First-principles data

compound & system & method & remark & result \\
\hline
a Si dangling bond (backed by two C and one N) near the interface of nitrided SiO2 on 4H-SiC(11-20) & 0.6 Å into the 4H-SiC from interface 1, total charge 0, reaction: Si-H + H2O → Si-OH + H2 & RPBE + transition-state theory with a kT/h prefactor & one path at one site in one model; not checked against measurements & log₁₀ of the forward reaction rate (s⁻¹) including zero-point energy at 125 °C 3.2; log₁₀ of the forward reaction rate (s⁻¹) including zero-point energy at 400 °C 7.4; log10 of the backward rate constant in s⁻¹, including ZPE correction, at 125 °C -4.1; log10 of the backward rate constant in s⁻¹, including ZPE correction, at 400 °C 3.1 \\
a Si dangling bond (backed by two O and one Si) near the interface of SiO2 on Si(001) (model 2) & 0.9 Å into the amorphous SiO2 from interface 1, total charge 0, reaction: Si-H → bare Si + H in a nearby bond & r2SCAN + transition-state theory with a kT/h prefactor & one path at one site in one model; more than one step, with one saddle converged; the same calculation in HSE06 missed its lab check & log₁₀ of the forward reaction rate (s⁻¹) including zero-point energy at 125 °C -24.4; log₁₀ of the forward reaction rate (s⁻¹) including zero-point energy at 400 °C -8.9; log10 of the backward rate constant in s⁻¹, including ZPE correction, at 125 °C 8.6; log10 of the backward rate constant in s⁻¹, including ZPE correction, at 400 °C 10.6 \\
SiO₂ on Si₀.₇₅Ge₀.₂₅(001) strained to the silicon lattice & Si dangling bond (backed by two Si and one Ge, a model of the Pb1 centre) near the interface, 1.0 Å into the Si0.75Ge0.25 from interface 1, total charge -1, reaction: Si-H + H in a bond of the channel → bare Si + H2 & r2SCAN + transition-state theory with a kT/h prefactor & one path at one site in one model; the bonds that change differ from those named; the reactants have a lower arrangement; the same calculation in HSE06 missed its lab check & log₁₀ of the forward reaction rate (s⁻¹) including zero-point energy at 125 °C 0.3; log₁₀ of the forward reaction rate (s⁻¹) including zero-point energy at 400 °C 5.7 \\
O-vacancy defect near the interface of an amorphous SiO₂ film on amorphous InGaZnO₄ (model #2) & 1.2 Å into the amorphous InGaZnO4 from interface 1, total charge 0, reaction: the O vacancy + H2 → 2 H on its cations & HSE06 + transition-state theory with a kT/h prefactor & one path at one site in one model; an end point may not be fully relaxed; not checked against measurements & log₁₀ of the forward reaction rate (s⁻¹) including zero-point energy at 125 °C -0.2; log₁₀ of the forward reaction rate (s⁻¹) including zero-point energy at 400 °C 5.4 \\
O vacancy near the interface of HfO₂/SiO₂ on the Si(001) substrate & 0.3 Å into the Si from interface 1, the upper (001) face of Si against SiO2, total charge +1, reaction: Si-H-Si → Si-Si + H on a nearby anion & HISS + transition-state theory with a kT/h prefactor & one path at one site in one model; not checked against measurements & log₁₀ of the forward reaction rate (s⁻¹) including zero-point energy at 125 °C -16.8; log₁₀ of the forward reaction rate (s⁻¹) including zero-point energy at 400 °C -4.5 \\
near-interface V_N, Si₃N₄ on the polar faces of GaN & 1.2 Å into the amorphous Si3N4 from interface 1, the Ga face, (0001), of GaN against Si3N4, total charge +1, reaction: the N vacancy + H2 → 2 H on its cations & r2SCAN + transition-state theory with a kT/h prefactor & one path at one site in one model; not checked against measurements & log₁₀ of the forward reaction rate (s⁻¹) including zero-point energy at 125 °C 6.6; log₁₀ of the forward reaction rate (s⁻¹) including zero-point energy at 400 °C 9.4; log10 of the backward rate constant in s⁻¹, including ZPE correction, at 125 °C -15.6; log10 of the backward rate constant in s⁻¹, including ZPE correction, at 400 °C -3.7 \\